Calculated properties

## cubic AuZn (P213), (001) face, 10.0 Å film
r²SCAN results
γ_surf: 0.9 J m-2

## hexagonal BaPdO3 (P63mc), (11-20) face, 5.7 Å film
r²SCAN+rVV10 results
γ_surf: 1.0 J m-2

## tetragonal AuPb3 (I-42m), (101) face, 8.0 Å film
HSE12s results
remark: doubtful: it includes the strain energy of another functional's geometry
γ_surf: 0.4 J m-2

## hexagonal Zr4GaPN2 (P-6m2), (11-20) face, 8.3 Å film
r²SCAN results
γ_surf: 1.9 J m-2

## rhombohedral ordered Mg0.8Cd0.2Te (R3m), (11-20) face, 4.6 Å film
HSE06 results
γ_surf: 0.3 J m-2

## rhombohedral Ta2Nb5 (R-3m), (10-11) face, 7.9 Å film
PET-MAD-S 1.6 (machine-learned potential) results
γ_surf: 2.6 J m-2

## orthorhombic Hf3NbCN2 (Imm2), (100) face, 11.1 Å film
r²SCAN+SOC results
remark: doubtful: it includes the strain energy of another functional's geometry
γ_surf: 1.7 J m-2

## LaCO (C2/m), (010) surface, 4.0 Å film
PET-OMAD-S (machine-learned potential) results
γ_surf: 0.6 J m-2

## cubic ScPtAgZn (F-43m), (110) face, 9.0 Å film
MACE-MPA-0 (machine-learned potential) results
γ_surf: 0.9 J m-2

## orthorhombic Ag5Cu4 (Fmm2), (010) face, 11.8 Å film
HSE12 results
remark: doubtful: it includes the strain energy of another functional's geometry
γ_surf: 0.9 J m-2

## tetragonal KTlCl4 (I41/a), (001) face, 15.1 Å film
mBEEF results
remark: doubtful: it includes the strain energy of another functional's geometry
γ_surf: 0.1 J m-2

## trigonal Fe4Co (P-3m1), (10-10) face, 8.4 Å film
MEAM (force field) results
γ_surf: 2.1 J m-2

## RbInPo (Cmcm), (001) surface, 11.0 Å film
HSE06 results
remark: doubtful: it includes the strain energy of another functional's geometry
γ_surf: 0.3 J m-2

## rhombohedral TaW2Mo2 (R-3m), (0001) face, 4.6 Å film
vdW-DF-cx results
remark: doubtful: it includes the strain energy of another functional's geometry
γ_surf: 3.5 J m-2

## SrLa2 (P-3m1), (10-10) surface, 16.4 Å film
HSE06 results
remark: doubtful: it includes the strain energy of another functional's geometry
γ_surf: 0.6 J m-2

## Ga4NP2As (P3m1), (11-20) surface, 5.6 Å film
r²SCAN+D3(BJ)+SOC results
remark: doubtful: it includes the strain energy of another functional's geometry
γ_surf: 0.8 J m-2

## BaRhCu2 (R3m), (11-20) surface, 4.3 Å film
LDA results
remark: doubtful: it includes the strain energy of another functional's geometry
γ_surf: 1.4 J m-2

## NiAuSn3 (P21/c), (110) surface, 9.2 Å film
SevenNet-0 (machine-learned potential) results
γ_surf: 0.3 J m-2

## tetragonal RbCuCl3 (I4/mcm), (100) face, 14.1 Å film
PBEsol+D3(BJ) results
remark: doubtful: it includes the strain energy of another functional's geometry
γ_surf: 0.3 J m-2

## orthorhombic BaLaNO (Pca21), (100) face, 3.7 Å film
r²SCAN results
γ_surf: 0.6 J m-2

## tetragonal YTi2Co2 (I4/mmm), (100) face, 4.1 Å film
SevenNet-0 (machine-learned potential) results
γ_surf: 1.4 J m-2

## monoclinic YInSe3 (P21/m), (010) face, 4.1 Å film
r²SCAN results
γ_surf: 0.4 J m-2

## cubic Li2PtH6 (Fm-3m), (111) face, 11.4 Å film
PET-OMat-S (machine-learned potential) results
γ_surf: 0.1 J m-2

## monoclinic YAgSnTe3 (P21/m), (010) face, 8.5 Å film
HISS+SOC results
remark: doubtful: it includes the strain energy of another functional's geometry
γ_surf: 0.3 J m-2